{"formula": "Na2CAs2", "sg": "I4/mmm", "xc": "DFT (PBEsol)", "hole effective mass (harmonic mean over directions) [m0]": 0.315, "median energy of optical transitions [eV]": 2.002}
{"formula": "C10H6Tl2F4N4", "sg": "C2/m", "case": "at 3 GPa", "xc": "HSE06+D3(BJ)", "average electron effective mass [m0]": 1.47}
{"formula": "Ga4NSb3", "sg": "P3m1", "xc": "DFT (r2SCAN)", "density of states N(E) averaged over approximately EF ± 0.2 eV [states/eV per atom]": 0.162}
{"formula": "chlorine pentafluoride (ClF5)", "sg": "Cmc21", "xc": "HSE06+D3", "remark": "doubtful: two programs disagree under rev-vdW-DF2", "average electron effective mass [m0]": 4.78}
{"formula": "Si3As4", "sg": "P-43m", "case": "-1.5% uniaxial strain along [111]", "xc": "PBE0", "theoretical bandgap [eV]": 1.57}
{"formula": "InSiO3", "sg": "P-31m", "case": "-2% uniaxial strain along [1-100]", "xc": "evGW0@r2SCAN", "theoretical minimum vertical band gap [eV]": 4.681}
{"formula": "thallium manganese tin fluoride (Tl4MnSnF12)", "sg": "R-3m", "xc": "DFT (PBEsol)", "V/N [Å3/atom]": 17.2}
{"formula": "barium chromium selenide (BaCrSe3)", "sg": "Pm-3m", "xc": "AM05", "remark": "not the ground state", "net magnetic moment μ [Bohr magnetons per atom]": 0.51}
{"formula": "cerium iron nickel nitride (Ce2FeNiN)", "sg": "P4/mmm", "xc": "DFT (PBEsol)", "c33 [GPa]": 359.5, "c44 [GPa]": 8.13, "νH": 0.392}
{"formula": "hafnium aluminum carbide (Hf2Al2C3)", "sg": "C2/m", "xc": "LAK", "density of states N(E) averaged over approximately EF ± 0.2 eV [states/eV per atom]": 0.230}
{"formula": "cobalt vanadium oxide (CoVO4)", "sg": "Cmmm", "xc": "MS2", "density of states N(E) averaged over approximately EF ± 0.2 eV [states/eV per atom]": 0.278}
{"formula": "Zr2SSe3", "case": "2D form", "xc": "vdW-DF-cx", "remark": "doubtful", "conduction band minimum below the vacuum level [eV]": 5.29}
{"formula": "Fe-Pd-Ni compound Fe2Pd2Ni3", "sg": "C2/m", "case": "+0.8% biaxial strain in the (001) plane", "xc": "EAM (force field)", "V/N [Å3/atom]": 12.5}
{"formula": "C14H4Te12", "sg": "P-1", "case": "at 4.5 GPa", "xc": "r2SCAN+rVV10", "density of states N(E) averaged over approximately EF ± 0.4 eV [states/eV per atom]": 0.104}
{"formula": "C4Cl6Ge2O4Ru", "sg": "P21/c", "case": "at 2 GPa", "xc": "optB88-vdW", "remark": "doubtful", "hole effective mass (harmonic mean over directions) [m0]": 3.636}
{"formula": "HfZrWSe6", "sg": "P312", "xc": "PET-OMat-S (machine-learned potential)", "remark": "doubtful: it includes the strain energy of another functional's geometry", "formation energy from the elements [eV per atom]": -0.93}
{"formula": "Nb2Ta2S5Se3", "sg": "P3m1", "case": "at 3 GPa", "xc": "r2SCAN+D3(BJ)", "unit-cell edge length a [angstrom]": 3.372, "c-axis length [angstrom]": 23.31, "theoretical density [g/cm3]": 6.837, "nearest-neighbor distance averaged over all atoms [angstrom]": 2.488, "mean distance d_avg of the 6 nearest atoms from the Nb site [angstrom]": 2.519}
{"formula": "Pd5Li2Sb", "sg": "I4/mmm", "xc": "PET-OMat-S (machine-learned potential)", "polycrystalline shear modulus in the Voigt-Reuss-Hill approximation [GPa]": 33.01, "VRH Young's modulus [GPa]": 89.03, "c11 [GPa]": 147.1, "c12 [GPa]": 54.86, "c13 [GPa]": 91.78, "c33 [GPa]": 110.9}
{"formula": "AgP3O8", "sg": "C2/m", "xc": "DFT (r2SCAN)", "average electron effective mass [m0]": 0.55}
{"formula": "indium gallium oxide (InGaO3)", "sg": "C2/c", "xc": "hybrid DFT (HSE06)", "formation energy from the elements [eV per atom]": -1.84}
{"formula": "NaLiSc2S4", "sg": "P3m1", "case": "at 8 GPa", "xc": "hybrid DFT (HSE06)", "V/N [Å3/atom]": 17.2}
{"formula": "Co7Ga", "sg": "I4/mmm", "xc": "BLYP", "density of states N(E) averaged over approximately EF ± 0.2 eV [states/eV per atom]": 1.282, "spin polarisation of the electronic states near the Fermi level [%]": -77.46, "largest local spin magnetic moment μ_spin [Bohr magnetons]": 1.502}
{"formula": "VMn2Sn", "sg": "P4/mmm", "xc": "PBEsol+SOC", "remark": "doubtful", "density of states N(E) averaged over approximately EF ± 0.2 eV [states/eV per atom]": 0.712, "largest local spin magnetic moment μ_spin [Bohr magnetons]": 1.915, "largest orbital moment magnitude on any atom [Bohr magnetons]": 0.021}
{"formula": "gold gallium antimonide (Au4Ga3Sb3)", "sg": "P3m1", "xc": "DFT (r2SCAN)", "density of states N(E) averaged over approximately EF ± 0.2 eV [states/eV per atom]": 0.358, "polycrystalline shear modulus in the Voigt-Reuss-Hill approximation [GPa]": 10.25, "VRH Young's modulus [GPa]": 29.59, "c11 [GPa]": 108.8, "c12 [GPa]": 74.20, "c13 [GPa]": 73.33}
{"formula": "Au2HgGeS3Se", "sg": "Cm", "xc": "AM05", "formation energy from the elements [eV per atom]": -0.07}
{"formula": "Cr-Ag compound CrAg5", "sg": "Cmmm", "xc": "DFT (r2SCAN)", "density of states N(E) averaged over approximately EF ± 0.2 eV [states/eV per atom]": 0.287, "spin polarisation of the electronic states near the Fermi level [%]": -11.88, "largest local spin magnetic moment μ_spin [Bohr magnetons]": 4.038}
{"formula": "Pd7PbP2", "sg": "I4/mmm", "case": "+2.4% biaxial strain in the (001) plane", "xc": "hybrid DFT (HSE06)", "theoretical bandgap [eV]": 0.00}
{"formula": "Ga3Al4As4Sb3", "sg": "R3m", "xc": "MACE-MPA-0 (machine-learned potential)", "V/N [Å3/atom]": 25.9}
{"formula": "chromium indium tantalum oxide (Cr2InTaO6)", "sg": "R3", "xc": "PET-OMat-S (machine-learned potential)", "minimum optical phonon frequency ω_min at the Γ point (imaginary modes negative) [cm-1]": -508.2}
{"formula": "indium gallium aluminum nitride (InGa3Al4N8)", "sg": "P3m1", "xc": "DFT (PBEsol)", "hole effective mass (harmonic mean over directions) [m0]": 0.779}
{"formula": "chromium molybdenum nitride (CrMoN2)", "sg": "Cm", "case": "on the lattice of CrNbN2", "xc": "PBEsol+DMFT", "theoretical bandgap [eV]": 0.00}
{"formula": "V-Co-Bi compound V4Co5Bi5", "sg": "I-4", "xc": "DFT (PBEsol)", "hole effective mass (harmonic mean over directions) [m0]": 1.726}